DFT results

HgCdSSe (space group P3m1) / PBEsol / G_Hill 14.96 GPa / E_VRH 41.17 GPa / C11 76.52 GPa / C12 48.14 GPa / C13 40.75 GPa / C33 87.28 GPa
TaMoRuCo5 intermetallic (space group Amm2) / MACE-MPA-0 (machine-learned potential) / G_Hill 102.3 GPa / E_VRH 267.9 GPa / Poisson's ratio (Hill) 0.310 / longitudinal sound velocity vl (polycrystalline) 5.727 km s⁻¹ / isotropic aggregate VS 3.008 km s⁻¹ / Debye characteristic temperature from elastic data 433.2 K
La5YAg4 intermetallic (space group P4/mmm) / SevenNet-0 (machine-learned potential) / G_Hill 6.94 GPa / E_VRH 19.78 GPa / C11 52.27 GPa / C12 38.91 GPa / C13 39.79 GPa / C33 58.45 GPa
platinum digermanide (PtGe2) (space group Fm-3m) / MACE-MPA-0 (machine-learned potential) / G_Hill 29.26 GPa / E_VRH 81.14 GPa / C11 158.6 GPa / C12 99.73 GPa / C44 29.14 GPa / Poisson's ratio (Hill) 0.387
CaBaAsP (space group P3m1) / BEEF-vdW / G_Hill 24.36 GPa / E_VRH 60.73 GPa / energy relative to the composition-weighted average of BaCaAs2 and BaCaP2 in their P-6m2 forms 9.876 meV per atom / Poisson's ratio (Hill) 0.246 / longitudinal sound velocity vl (polycrystalline) 4.359 km s⁻¹ / isotropic aggregate VS 2.528 km s⁻¹
YLuGe2O7 (space group C2) / r²SCAN / G_Hill 51.68 GPa / E_VRH 136.9 GPa / energy relative to the composition-weighted average of Lu2Ge2O7 and Y2Ge2O7 in their C2/m forms -2.301 meV per atom / Poisson's ratio (Hill) 0.325 / longitudinal sound velocity vl (polycrystalline) 5.923 km s⁻¹ / isotropic aggregate VS 3.017 km s⁻¹
VCu3Ru5 intermetallic (space group Imm2) / MACE-MPA-0 (machine-learned potential) / G_Hill 77.06 GPa / E_VRH 206.2 GPa / maximum zone-centre phonon frequency ω_max of the modelled cell 208.7 cm-1 / Poisson's ratio (Hill) 0.338 / longitudinal sound velocity vl (polycrystalline) 5.463 km s⁻¹ / isotropic aggregate VS 2.705 km s⁻¹
Pt10Lu2AsP (space group I4/mmm) / PET-MAD-S 1.6 (machine-learned potential) / G_Hill 50.39 GPa / E_VRH 137.7 GPa / maximum zone-centre phonon frequency ω_max of the modelled cell 265.8 cm-1 / energy relative to the composition-weighted average of LuPt5As and LuPt5P in their P4/mmm forms 5.721 meV per atom / Poisson's ratio (Hill) 0.366 / longitudinal sound velocity vl (polycrystalline) 3.709 km s⁻¹
ZrCuAl intermetallic (space group P-62m) / EAM (force field) (remark: doubtful: it relaxed to a cell whose proportions differ from the given one's by over 8%) / G_Hill 32.73 GPa / E_VRH 89.88 GPa / C11 157.1 GPa / C12 104.4 GPa / C13 100.5 GPa / C33 139.4 GPa
Ti4TaAl5 intermetallic (space group P4/mmm) / SevenNet-l3i5 (machine-learned potential) / G_Hill 34.00 GPa / E_VRH 93.14 GPa / C11 170.0 GPa / C12 96.49 GPa / C13 97.11 GPa / C33 152.4 GPa
HfTiNbPd intermetallic (space group P4mm) / PET-MAD-S 1.6 (machine-learned potential) / G_Hill 40.09 GPa / E_VRH 109.1 GPa / C11 166.9 GPa / C12 130.8 GPa / C13 106.2 GPa / C33 163.3 GPa
Ag2Cu2Al intermetallic (space group P3m1) / PET-MAD-S 1.6 (machine-learned potential) / G_Hill 42.15 GPa / E_VRH 111.7 GPa / C11 168.7 GPa / C12 86.98 GPa / C13 66.67 GPa / C33 182.8 GPa